{"formula": "In2SnSe4", "sg": "P-42m", "xc": "r²SCAN+rVV10", "electron effective mass m_n* (density of states) [mₑ]": 0.64, "effective density of states at the conduction band edge at room temperature [cm⁻³]": 1.3e+19, "gap to the next-higher conduction band [eV]": 0.00, "m_h [mₑ]": 0.72, "valence-band density-of-states effective mass [mₑ]": 2.5, "valence-band effective DOS at room temperature [cm⁻³]": 1e+20}
{"formula": "Ti2Nb2In", "sg": "C2/m", "xc": "r2SCAN", "unscreened plasma frequency [eV]": 2.67, "root-mean-square Fermi velocity [×10⁵ m/s]": 2.49, "ρλ [×10⁻¹⁶ Ω m²]": 18.9, "lowest Drude plasma frequency [eV]": 2.20, "max. plasma freq. [eV]": 2.99, "ρλ along the most favorable axis [×10⁻¹⁶ Ω m²]": 15.7}
{"formula": "Ti5B2Sb", "sg": "I4/mcm", "xc": "r2SCAN", "stiffness matrix element C11 [GPa]": 258, "stiffness matrix element C12 [GPa]": 101, "stiffness matrix element C13 [GPa]": 94.0, "stiffness matrix element C33 [GPa]": 192, "stiffness matrix element C44 [GPa]": 89.9, "stiffness matrix element C66 [GPa]": 57.3}
{"formula": "InCmBr6", "sg": "C2", "xc": "r²SCAN+rVV10", "hole effective mass parallel to the layers [mₑ]": 4.6, "valence-band density-of-states effective mass [mₑ]": 1.6, "valence-band effective DOS at room temperature [cm⁻³]": 5.3e+19, "valence-band separation E_v1 − E_v2 within the VBM spin channel [eV]": 0.07, "absolute energy difference between the majority- and minority-spin VBMs [eV]": 0.26}